gas-phase ion-pair formation e⁻ + Mo(NtBu)2H2 → Mo(NtBu)2H⁺ + H⁻ + e⁻ by PBE0-D3(BJ)//ωB97X-D3(BJ) (remark: not checked against measurements) -> thermodynamic threshold energy at 0 K 8.87 eV
CNC(CH₂)NC* → CH₂CNC* + CN* on Ru(0001) with 3.9 CN/nm² preadsorbed, cell cross-section 1.02 nm^2 by optB88-vdW//rev-vdW-DF2 (remark: the same calculation in rev-vdW-DF2 missed its lab check on clean surfaces' barriers) -> transition-state destabilization relative to the clean surface, both energies referenced to the gas (positive = less stable) 0.53 eV
β-Ga₂O₃ in C2/m, monoclinic, F substituting for O, threefold-coordinated O site with two octahedral Ga neighbors, +1 charge state by DFT (r2SCAN) -> off-centre shift of fluorine relative to the lattice site 0.12 Å
a-SiO₂ (4.1 OH/nm²), surface O atom (bonded to Si, and to Si of the adsorbate; 0.3 Å below the adsorbate-free surface's top heavy atom; one of 2 alike) beside the adsorbed product of the step O-H* + O-Si(nPr)(OMe)2* → (O)2Si(nPr)(OMe)* + MeOH (earlier: Si(nPr)(OMe)3 binds at O-H and loses OMe as MeOH), adsorbate coverage of 0.69 per nm² by PBEsol ΔSCF on r2SCAN+rVV10 geometries (remark: its lab check passed, but had no case like this; one small patch, and a learned potential made the glass; the surface is metastable, as it has a lower form; the product may have lower forms) -> O 1s binding energy (referenced to the vacuum level of the adsorbate-free surface, calibrated to one measured line) 538.17 eV, O 1s binding energy shift relative to the substrate peak 0.01 eV
the aqueous cleavage of the Si-O bond of Si(OSiH3)3-OH (a cluster model of SiO2) by H2F3⁻, 3 further explicit waters, etchant at 1 mol/L, associative path by ωB97M-V/SMD//B3LYP-D4 (remark: this method missed its lab check) -> in vacuo electronic energy contribution to the free energy of activation at 25 °C -46.2 kJ mol⁻¹, continuum solvation term of the activation Gibbs energy ΔG‡ at 25 °C 27.6 kJ mol⁻¹, zero-point energy contribution to the Gibbs free energy of activation at 25 °C 7.9 kJ mol⁻¹, thermal enthalpy term in the activation free energy at 25 °C -0.1 kJ mol⁻¹, contribution of the entropy of activation to ΔG‡ at 25 °C (−TΔS‡) 59.1 kJ mol⁻¹
β-Si₃N₄(0001) surface with 6.0 NH₂ and 6.0 NH groups per nm², C atom (bonded to 3 F and C; C-F 1.34 to 1.35 Å, C-C 1.53 Å) of intact adsorbed hexafluoroacetylacetone (enol), adsorbate coverage of 0.67 per nm² by PBEsol ΔSCF on r2SCAN+rVV10 geometries (remark: not checked against measurements; at best metastable, as a reacted form is lower; less sure, as electrons probably drifted into a level that the hole pulls down) -> C 1s CLS (reference: C in gas-phase Hhfac, bonded to 3 F and C, heavy-neighbour distances 1.32, 1.34, 1.35, 1.54 Å) -3.15 eV
L12 HfIr₃, r2SCAN-optimized geometry by PBEsol + Boltzmann transport with a constant mean free path (remark: not checked against measurements) -> three-axis average of the transverse orbital MR at a field-mean free path product of 100 T nm 0.94 %, three-axis average of the transverse orbital MR at a field-mean free path product of 1000 T nm 31 %, relative resistivity change from orbital motion in a longitudinal magnetic field, averaged over three axes at Bℓ = 100 T nm 0.43 %, relative resistivity change from orbital motion in a longitudinal magnetic field, averaged over three axes at Bℓ = 1000 T nm 7.2 %
gaseous TeBr4⁻, doublet, anion of: tellurium tetrabromide by ωB97X-D3(BJ) -> Te(center)–Br(ligand) distance 2.625 Å, θ_min(Br–Te–Br) 88 degrees, max. bond angle Br-Te-Br 162 degrees
Pd₅HgP in P4/mmm, tetragonal, r2SCAN-optimized geometry by LAK + Boltzmann transport with a constant relaxation time (remark: the same calculation in r2SCAN missed its lab check on Hall coefficients for a constant mean free path; the mean Hall coefficient's sign depends on the scattering that is assumed) -> ordinary Hall coefficient for B ∥ a and ωcτ ≪ 1 at 295 K (RH < 0 for electrons) 0.460 ×10⁻¹⁰ m³/C, ordinary weak-field Hall coefficient at 295 K with the field along the c axis (negative for electron-like carriers) -0.910 ×10⁻¹⁰ m³/C, ordinary Hall effect (OHE) coefficient averaged over orientations at 295 K (weak field, negative for electrons) 0.003 ×10⁻¹⁰ m³/C
amorphous In-Ga-O with In:Ga = 3:1, O atom (bonded to 2 In and 1 Ga; 3.67 Å from the defect) at interstitial H (charge +1; as a hydroxyl; nearest metals Ga at 2.5 Å, In at 2.7 Å, Ga at 2.9 Å, Ga at 3.2 Å and In at 3.2 Å) by DFT (r2SCAN) (remark: not checked against measurements; a learned potential made the glass; without the cell's charged background, about 0.2 eV higher per unit of positive charge; with the core hole its sign may differ) -> O 1s BE shift (initial state only) vs. mean O BE of the defect-free film 0.50 eV, initial-state O 1s core-level binding energy shift relative to the same atom in the defect-free structure 0.02 eV
reaction C2H2* → 2 CH* on Si-terminated tetragonal MoSi2(112) precovered with 7.3 Si per nm², cell cross-section 1.24 nm^2 by harmonic transition-state theory on optB88-vdW//rev-vdW-DF2 (remark: the same calculation in rev-vdW-DF2 missed its lab check on clean surfaces' barriers; the surface itself rearranges; the layer rearranges into a lower form than its reference; the barrier may be too high, as the path starts above the reactants' lowest state; counts from the reactant's rearranged layer; the top may be too high, as its layer is in a higher form than the reactant's; the search may have missed a lower arrangement of the layer) -> log10 k_fwd (s⁻¹) at 200 °C -7.2, log10 k_fwd (s⁻¹) at 300 °C -3.7, log10 k_fwd (s⁻¹) at 400 °C -1.2
Si DB (back bonds: 2 Ge, 1 Si) near the HfO₂/SiO₂/Si₀.₇₅Ge₀.₂₅(001) interface (Si₀.₇₅Ge₀.₂₅ pseudomorphic to Si), 0.6 Å into the Si0.75Ge0.25 from interface 4, the lower (001) face of Si0.75Ge0.25 against SiO2, total charge +1, reaction: Si-H → bare Si + H in a nearby bond by HSE06 + transition-state theory with a kT/h prefactor (remark: one path at one site in one model; this method missed its lab check) -> log10 k_−1 (k_−1 in s⁻¹, reverse step, ZPE-corrected) at 125 °C 4.5, log10 k_−1 (k_−1 in s⁻¹, reverse step, ZPE-corrected) at 400 °C 8.2
Si-I, C in an interstitial position, energetically preferred configuration in each charge state by DFT (r2SCAN) -> minimum principal component of the elastic dipole tensor for q = 0 (positive = expansive) -5.0 eV, intermediate eigenvalue of the elastic dipole tensor in charge state 0 (positive for lattice expansion) 4.2 eV, largest eigenvalue of the defect force-dipole tensor at charge 0 (positive when the defect expands the lattice) 15.1 eV
the aqueous cleavage of the Si-O bond of Si(CH3)3-OSiH3 (a cluster model of a low-k organosilicate) by water, 3 further explicit waters, in pure water, direct path with no adduct by DLPNO-CCSD(T)/CBS//B3LYP-D4 plus ωB97M-V/SMD solvation (remark: this method missed its lab check) -> Gibbs free energy of activation ΔG‡ at 25 °C for the greatest climb from the reactants or any previously reached minimum 163.6 kJ mol⁻¹, log10(k_Eyring/s⁻¹) per bond at 25 °C in pure water -15.9
gaseous GeMe3(dmae), name: (2-dimethylaminoethoxy)trimethylgermane by ωB97M-V without VV10//ωB97X-D3(BJ) -> magnitude of the dipole moment 1.74 D
(201) surface of antipolar orthorhombic (Pbca) HfO2, long axis a, with water at a chemical potential of -1.0 eV from a free molecule's energy at 0 K, lowest termination found by r2SCAN+rVV10 (remark: not checked against measurements) -> surface energy 1.99 J/m², water coverage 0 H2O per nm²
the gas-phase dissociation PO2H⁺ → P(O)H + O⁺ by ωB97M-V//ωB97X-D3(BJ) (remark: not checked against measurements) -> ΔE of dissociation at 0 K 7.20 eV
MgO in Fm-3m, Pd on Mg's site by DFT (r2SCAN) (remark: the spin is unsure) -> no. of unpaired electrons for defect charge +2 0.0, no. of unpaired electrons for defect charge +1 1, no. of unpaired electrons for defect charge 0 2, no. of unpaired electrons for defect charge -1 1, no. of unpaired electrons for defect charge -2 0.0, Pd local moment for q = +1 (PAW sphere) 0.60 Bohr magnetons
gas-phase dissociation HfCl2(OEt) → HfCl(OEt) + Cl by PBE0-D3(BJ)//ωB97X-D3(BJ) (remark: not checked against measurements; the spin-orbit correction may lower a closed shell slightly too much) -> BDE at 0 K 5.27 eV
polar Pca2₁ phase of HfO₂ with 6.25 cat.% Al and compensating vacancies on 1.56% of O sites, lattice-matched to the polar phase's (111) plane under +3% biaxial strain, own minimum-energy orientation, cation disorder from a single Hf₃₀Al₂O₆₃ SQS by r2SCAN+rVV10 (remark: the best-oriented polar phase is strongly distorted) -> average effective coordination number of Al 5.3, average bond length lav of Al 1.922 Å, average effective coordination number of Hf 6.4, average bond length lav of Hf 2.129 Å, average effective coordination number of O 3.2, average bond length lav of O 2.113 Å
cleavage of the Si–N bond by H₃PO₄ in water for the Si(CH₃)(OH)₂-NHSiH₃ cluster model of SiCN, with 3 extra explicit water molecules and 1 M etchant, via an associative route by ωB97M-V/C-PCM//B3LYP-D4 (remark: this method missed its lab check; ωB97M-V's Si-N barriers are far below those from measured etch rates) -> Gibbs free energy of activation ΔG‡ at 25 °C for the greatest climb from the reactants or any previously reached minimum 42.2 kJ mol⁻¹, log₁₀(k_TST/s⁻¹) per bond (25 °C, [etchant] = 1 M) 5.4
otherwise clean GaAs(001)-c(4×4)α, reaction PH3(g) + CH3* → PH2* + CH4(g) (exchange with a surface group; the molecule's H atom bonds to the surface group's C atom, and the rest of the molecule stays on the surface) at a surface Ga atom, a neighbouring As bears H, the dimer is the middle one of its block, 1.28 nm² cell by rev-vdW-DF2//r2SCAN+rVV10 (remark: not checked against measurements) -> forward reaction barrier from the adsorbed state 1.45 eV, ETS − E(separated reactants) 0.89 eV, backward barrier from the adsorbed products 0.97 eV
surface step HCl* + O* → OH* + Cl* over Al/Ir-terminated IrAl(110) by rev-vdW-DF2 (remark: not checked against measurements) -> ΔEr (each adsorbed species calculated separately) -0.97 eV
non-crystalline InGaZnO₄ formed by cooling at 3 kelvin per picosecond, O atom (bonded to 1 In and 3 Zn; 3.76 Å from the defect) at an O vacancy (charge 0; the missing O was bonded to 1 In, 1 Ga and 2 Zn; nearest metals In at 1.5 Å, Ga at 1.8 Å, Zn at 2.2 Å, Zn at 2.7 Å and Ga at 3.5 Å) by HSE06 on r2SCAN geometries (remark: such values missed their lab check; a learned potential made the glass; includes a lasting rearrangement of the glass; the sign means little, as η is near 1) -> ¹⁷O quadrupole coupling C_Q (eQV_zz/h) 2.02 MHz